Simulation summary

PBEsol predicts that a LiCaGaF6(11-20) slab (No. 149) (5.1 Å film) has a valence band maximum below the vacuum level of 8.39 eV.
HSE06 gives a sheet of SnHgSe2 (No. 160) (2 layers) (remark: doubtful) a valence band maximum below the vacuum level of 4.43 eV.
r2SCAN+D3(BJ)+SOC gives an In2GaNSb2(11-20) slab (No. 156) (4.1 Å film) a valence band maximum below the vacuum level of 5.22 eV.
PBEsol predicts that the (10-10) surface of Al2O3 (P63/mmc) (5.2 Å film) has a valence band maximum below the vacuum level of 6.53 eV.
PBEsol predicts that a sheet of Li2PdI6 has a valence band maximum below the vacuum level of 6.04 eV.
HSE12s+SOC predicts that the (11-20) surface of RbNaHg2Br6 (R-3) (7.1 Å film) (remark: doubtful: the cells may differ in a second way, such as a distortion that only some of them made, so their differences needn't come from the stated change) has a valence band maximum below the vacuum level of 7.48 eV.
rVV10 gives a sheet of ZrOTe (P4/nmm) (1 layer) a valence band maximum below the vacuum level of 5.34 eV.
HISS predicts that an ordered Rb0.8K0.2F(100) slab (No. 87) (8.8 Å film) has a valence band maximum below the vacuum level of 7.73 eV.
HSE12+SOC predicts that a Sc3GeN(101) slab (No. 127) (3.5 Å film) (remark: doubtful: this k-mesh is coarse for a metal) has a valence band maximum below the vacuum level of 2.96 eV.
HSEsol predicts that an AuCoS2(11-20) slab (No. 194) (6.6 Å film) has a valence band maximum below the vacuum level of 5.97 eV.
r2SCAN+rVV10 predicts that the (100) surface of Sr2ZnPAs (P21/m) (7.0 Å film) has a valence band maximum below the vacuum level of 3.24 eV.
MS1 gives an ordered Ga0.5Al0.5Sb(100) slab (No. 31) (8.7 Å film) a valence band maximum below the vacuum level of 5.06 eV.
mBEEF predicts that a SrMg2P2(11-20) slab (No. 164) (10.7 Å film) has a valence band maximum below the vacuum level of 4.57 eV.
r²SCAN gives a K2CuNbSe4(100) slab (No. 70) (5.7 Å film) a valence band maximum below the vacuum level of 4.10 eV.
r2SCAN+rVV10 gives a sheet of TiMo2S6 (No. 8) (2 layers) a valence band maximum below the vacuum level of 6.23 eV.
LDA gives a HfGeO4(100) slab (No. 125) (12.7 Å film) a valence band maximum below the vacuum level of 7.81 eV.
PBEsol gives a SrMn2F6(10-11) slab (No. 162) (10.5 Å film) a valence band maximum below the vacuum level of 4.48 eV.
PBEsol predicts that a Bi3PS3(010) slab (No. 11) (4.1 Å film) has a valence band maximum below the vacuum level of 5.18 eV.
LDA gives a B4NP2As(010) slab (No. 8) (7.6 Å film) a valence band maximum below the vacuum level of 5.64 eV.
mTASK predicts that a sheet of ZrSn2S6 (No. 162) (1 layer) has a valence band maximum below the vacuum level of 7.33 eV.
optB88-vdW predicts that a MgLuAlO4(11-20) slab (No. 160) (8.4 Å film) has a valence band maximum below the vacuum level of 5.54 eV.
r²SCAN gives a BiGaTeO6(11-20) slab (No. 149) (5.2 Å film) a valence band maximum below the vacuum level of 7.53 eV.
LDA gives a CsSbF4(100) slab (No. 5) (11.3 Å film) a valence band maximum below the vacuum level of 6.85 eV.
r²SCAN gives a K4ZnSb2(10-10) slab (No. 166) (5.1 Å film) a valence band maximum below the vacuum level of 1.94 eV.